r2SCAN-L predicts that Ir$_{Ti}^{×}$ in Ir$_2$TaTi (P4/mmm, No. 123) (32 atoms/cell) has an electronic density of states near the Fermi level (within about 0.4 eV) of 0.570 states/eV per atom. PBEsol+DMFT gives B$_{C}$ in CCr$_2$N$_3$W$_2$ (P$\bar{6}$m2, No. 187) (1 in every 4 substituted) a largest local d moment surviving at long times in the paramagnet of 0.297 μB and a largest instantaneous d-shell magnetic moment of 1.931 μB. SOGGA predicts that Mo$_2$PdV$_3$ (P4/mmm, No. 123) has an electronic density of states near the Fermi level (within about 0.2 eV) of 1.063 states/eV per atom. SG4 gives the (100) surface of alpha-YSF (P4/nmm) (3.7 Å film) (remark: doubtful: it includes the strain energy of another functional's geometry) a surface energy per unit area of 0.49 J/m2. r2SCAN meta-GGA gives Mo$_{Hf}$ in HfNiRhZn (I$\bar{4}$m2, No. 119) (1 in every 8 substituted) a cell parameter a of 4.011 angstrom, a lattice constant c of 7.087 angstrom, an average bond length at the dopant site (12 nearest neighbors) of 2.673 angstrom and a ΔV/V (per-atom volumes) of -1.078 %. HSE06+SOC gives FHMgO (Pnma, No. 62) a calculated maximum bandgap in the neighbourhood of the Fermi energy of 6.847 eV and a calculated energy gap between occupied and unoccupied states of 6.847 eV. HSE06 hybrid DFT gives a (10-10) film of ScCoGe (about 11 Å thick (on the ordered crystal's own axes), with Hf for the outermost Sc) a calculated energy gap of 0.00 eV. optB88-vdW predicts that V$_{Sb}^{×}$ in LaPtSb (P6$_3$mc, No. 186) (24-atom host supercell, chemical potentials taken from the elemental phases) (remark: doubtful: it includes the strain energy of another functional's geometry) has an E$_{form}$ of 2.76 eV. HSE06 hybrid DFT predicts that Sn$_{Al}$ in Al$_2$S$_4$Sr (Cccm, No. 66) (1 in every 12 substituted) has a calculated maximum bandgap in the neighbourhood of the Fermi energy of 2.075 eV, a calculated energy gap between occupied and unoccupied states of 0.889 eV, a total spin magnetic moment of the cell of 1 μB and a maximum atom-resolved spin moment of 0.198 μB. DFT (PBEsol) predicts that the (0001) surface of MgNi3 (P63/mmc) (8.2 Å film) has a work function Φ of 4.48 eV. PET-OMat-S (machine-learned potential) predicts that CoNb$_2$(101) (I4/mcm, No. 140) (9.6 Å thick layer) has a surface energy per unit area of 2.34 J/m2. Experiment gives undoped PtS (P42/mmc) a band gap of 0.64 eV (thermal gap). CAM-B3LYP gives Zn$_{Pt}$ (site 3 of 3) in PtS (P4$_2$/m, No. 84) (1 in every 16 substituted) a calculated maximum bandgap in the neighbourhood of the Fermi energy of 4.104 eV and a calculated energy gap between occupied and unoccupied states of 4.104 eV. r2SCAN meta-GGA gives Ca2Pt3NiSi4 (P-4m2) an electronic density of states near the Fermi level (within about 0.4 eV) of 0.447 states/eV per atom. r2SCAN+rVV10+SOC predicts that Mo$_5$Nb$_4$Ti(110) (P4/mmm, No. 123) (4.5 Å thick layer) (remark: doubtful) has an electronic density of states near the Fermi level (within about 0.2 eV) of 1.498 states/eV per atom. evGW0@r2SCAN predicts that ordered Sr$_{0.5}$Ca$_{0.5}$Ge$_2$O$_5$ (P1, No. 1) has a calculated energy gap of 5.26 eV. r2SCAN meta-GGA predicts that S$_{N}$ (next to 2 Fe) in Ca$_2$FeN$_2$ (C2/m, No. 12) (1 in every 12 substituted) (remark: not the ground state; doubtful: the cells may be in different spin or electronic states, so their differences needn't come from the stated change) has a cell parameter a of 10.95 angstrom, a b of 4.988 angstrom, a lattice constant c of 7.004 angstrom, an average bond length at the dopant site (2 nearest neighbors) of 2.249 angstrom and a ΔV/V (per-atom volumes) of 6.803 %. SCAN predicts that S$_{Cl}$ in Cl$_2$Cu$_2$O (Fddd, No. 70) (doped with 12.5% sulfur) has an electronic density of states near the Fermi level (within about 0.4 eV) of 0.578 states/eV per atom. PBEsol+DMFT gives inverse spinel Ga$_2$NiO$_4$ (Imma, No. 74) (remark: not the ground state) a largest local d moment surviving at long times in the paramagnet of 1.867 μB and a largest instantaneous d-shell magnetic moment of 1.902 μB. rVV10 gives Se$_{10}$Sn$_2$TaTi$_2$ (C2/m, No. 12) a frequency of the lowest Γ-point optical mode (negative values denote imaginary frequencies) of -61.18 cm-1. rMS-RPBEl predicts that GaIrV$_6$ (Pm$\bar{3}$, No. 200) has an electronic density of states near the Fermi level (within about 0.4 eV) of 0.916 states/eV per atom. MACE-MPA-0 (machine-learned potential) predicts that ordered BaSe$_{0.4}$S$_{0.4}$Te$_{0.2}$ (Immm, No. 71) has a Hill-averaged shear modulus G$_H$ of 22.57 GPa, an isotropic Young's modulus in the Voigt–Reuss–Hill (VRH) scheme of 56.67 GPa, a highest phonon frequency at q = 0 for the cell used in the calculation of 199.0 cm-1, an alloy formation enthalpy from the Immm parent compounds Ba$_5$Se$_4$Te and Ba$_5$S$_4$Te of 9.075 meV/atom, a Poisson's ratio from the Hill-averaged bulk and shear moduli of 0.256 and a v$_L$ (polycrystal) of 3.850 km s⁻¹. r2SCAN meta-GGA gives V$_{Al}^{×}$ (7-fold site) in Al$_3$CaFe$_2$ (Cmcm, No. 63) (24 atoms/cell) an electronic density of states near the Fermi level (within about 0.4 eV) of 0.587 states/eV per atom, a spin polarization near E$_F$ of -23.12 %, a total spin magnetic moment of the cell of 16.75 μB and a maximum atom-resolved spin moment of 2.501 μB. r2SCAN meta-GGA predicts that GaRu$_2$V(110) (Fm$\bar{3}$m, No. 225) (8.4 Å thick layer) has a calculated energy gap of 0.00 eV. MACE-MPA-0 (machine-learned potential) predicts that CrFe4Al6 (Immm) has a ΔH$_f$ of -0.21 eV/atom.